[ωB97X-D3(BJ)] the gas-phase ligand exchange InF3 + SiCl(CH3)3 → InClF2 + SiF(CH3)3: distance between the newly bonded In and Cl atoms in the first product = 2.27 Å, first-product Mayer bond order for the newly created In–Cl bond = 1.09, Hirshfeld charge of In in the first product = 0.87 e, Si-F bond length in the second product (bond formed by the reaction) = 1.62 Å, Mayer bond order of the second product's new silicon–fluorine bond = 1.07, Hirshfeld charge on Si in the second product = 0.45 e
[ωB97X-D3(BJ)] transition structure for formation of InH3 and SiH3Cl via gas-phase ligand exchange of InH2Cl with SiH4, on the singlet potential energy surface: In···Cl separation in the bond undergoing cleavage = 2.53 Å, Mayer bond order for the In-Cl bond being cleaved = 0.45, Si···H separation in the bond undergoing cleavage = 1.70 Å, Mayer bond order for the Si-H bond being cleaved = 0.51, forming In–H bond length = 1.86 Å, MBO(In···H) for the bond being formed = 0.42